Calculated properties

| Crystal | Symmetry | Case | Theory | Formation energy per atom [eV per atom] |
|---|---|---|---|---|
| trigonal LiSrI3 | P3m1, trigonal | - | r2SCAN+rVV10 | -1.67 |
| Mg5Ni3Mn2O9 | P4/mmm | - | r2SCAN | -2.15 |
| CsCdAlSe3 | C2 | - | r2SCAN | -1.08 |
| hexagonal CaHgSn | P6_3mc, hexagonal | - | PBE | -0.53 |
| Li2BaGeS4 | I-42m | - | PBEsol | -1.30 |
| tetragonal ZnBe2Cl6 | I-42d, tetragonal | - | PBE | -1.36 |
| triclinic AcBC2N2 | P-1, triclinic | - | r2SCAN | -0.63 |
| NiIrP | P4/nmm | - | r2SCAN | -0.43 |
| orthorhombic Ba2AuBr2F3 | Cmme, orthorhombic | without spin polarization | r2SCAN | -2.88 |
| Ti4MnGa3 | I4/mcm | no spin | r2SCAN | -0.35 |
| orthorhombic Ba2CdP2 | Ibam, orthorhombic | - | PBE | -0.87 |
| tetragonal ZrTi4C5 | I4/m, tetragonal | - | PBE | -0.78 |
| Rb2PtC4 | P-3m1 | - | r2SCAN+rVV10 | 0.15 |
| NaNdS2 | R-3m | - | r2SCAN+rVV10 | -2.10 |
| NaTlPbO2 | C2/m | - | r2SCAN+rVV10 | -1.20 |
| Sr2ThP2 | R-3m | - | PBE | -1.16 |